Computed values

According to HSE06, Mg2Zn2S3Se in Pm (-0.8% uniaxial strain along [010]) has a calculated direct band gap of 3.362 eV. According to rVV10, Mo2SSe2Te in Pm (+2% biaxial strain in the (001) plane) has a strain-induced change in total energy of 9.673 meV per atom and a mean biaxial stress (tension positive) of 3.438 GPa. At the PET-MAD-S 1.6 (machine-learned potential) level, Li2CdSn in F-43m, no. 216 shows a Voigt–Reuss–Hill shear modulus of 22.66 GPa, an E_VRH of 57.60 GPa, an elastic stiffness constant C11 of 52.95 GPa, an elastic stiffness constant C12 of 36.43 GPa, an elastic stiffness constant C44 of 43.26 GPa and a Poisson's ratio (Voigt–Reuss–Hill average) of 0.271. At the r2SCAN level, Ge2Si3C2 in R3m, no. 160 (pressure: 6 GPa) shows a cell volume per atom of 14.3 Å³/atom. At the AM05 level, tantalum in Im-3m, no. 229 ([001] axis strained by +2%, remaining dimensions unchanged) shows a calculated band gap of 0.00 eV. When unstrained Ta (Im-3m) is measured, the band gap is 0 eV (a metal, no gap). At the PBEsol level, Sc2CuIn in P4/mmm, no. 123 shows an elastic stiffness constant C13 of 70.85 GPa, an elastic stiffness constant C33 of 113.8 GPa, an elastic stiffness constant C44 of 61.03 GPa, an intraband plasma frequency ω_p (isotropic average) of 3.770 eV, a free-carrier plasma energy in the ab plane of 3.934 eV and a Drude plasma frequency for light polarized along c of 3.419 eV. According to HSE06, HfTiMoCu in P4mm, no. 99 has an enthalpy of formation of -0.08 eV atom⁻¹. According to r2SCAN, TiNiSi2 in P4/nmm has an enthalpy of formation of -0.58 eV atom⁻¹. According to HISS, Cd4SnSe5 in I4/mmm (-1% uniaxial strain along [110]) has a calculated band gap of 0.00 eV. According to PET-MAD-S 1.6 (machine-learned potential), Li2LaYTe4 in P2/m, no. 10 has a cell volume per atom of 30.0 Å³/atom. According to r2SCAN, ordered Mg0.2Hg0.4Zn0.4S in Imm2, no. 44 has a lowest ω_opt(Γ) (< 0 if imaginary) of 12.52 1/cm. At the PET-OMat-S (machine-learned potential) level, Ru2Cu in P-6m2, no. 187 shows a lowest ω_opt(Γ) (< 0 if imaginary) of 62.38 1/cm. At the PBEsol level, Ti2GaN in R3m shows a lowest ω_opt(Γ) (< 0 if imaginary) of 121.6 1/cm, a phonon-limited in-plane resistivity ρ_ab at 300 K of 18.08 μΩ-cm, a phonon-limited resistivity along the c axis at 300 K of 41.04 μΩ-cm, a λ of 0.277 and an electron mean free path at 300 K of 6.960 nm. According to PBEsol, zircon-type lutetium orthovanadate has a lattice parameter a of 7.007 angstrom, a lattice parameter c of 6.176 angstrom, a calculated density of 6.351 g/cc, a nearest-neighbor distance averaged over all atoms of 1.794 angstrom and a shortest interatomic distance involving V of 1.706 angstrom. As measured, it has a = 7.023, c = 6.231 Å (zircon, 298 K, powder XRD Rietveld) and a density of 6.23 g/cm³ (zircon type). At the r2SCAN level, Ge2Sn4Se5Te in P3m1, no. 156 (-0.5% (11-20) biaxial strain) shows a calculated band gap of 0.33 eV. According to LDA, KNaLiVS4 in I-4, no. 82 has a hole conductivity effective mass (directional harmonic mean) of 2.382 m0.